Calculated properties

With MACE-MPA-0 (machine-learned potential), we obtain for Ni4GeSi3 in Amm2 (+1.5% biaxial strain in the (001) plane, other dimensions held) a total energy per atom referenced to zero strain of 5.485 meV/atom and an average in-plane normal stress (+ tensile, − compressive) of 4.711 GPa.
With SevenNet-l3i5 (machine-learned potential), we obtain for Ga2CO in P3m1 a second-order elastic constant C44 of 50.98 GPa, a polycrystalline Poisson's ratio ν (Hill average) of 0.323, a longitudinal wave velocity of the polycrystalline aggregate of 6.148 km s⁻¹, a transverse wave speed cT in a polycrystalline solid of 3.141 km s⁻¹ and a θD^el of 447.6 K.
With PBE+D3(BJ), we obtain for Ti2Sn3S10 in C2/m a smallest first-neighbour distance of sulfur of 2.326 angstrom and a maximum first-shell bond length around sulfur of 2.631 angstrom.
Calculations on TiSiO4 in F-43m (started as F-43m) with r²SCANh yield a computed minimum vertical band gap of 5.717 eV.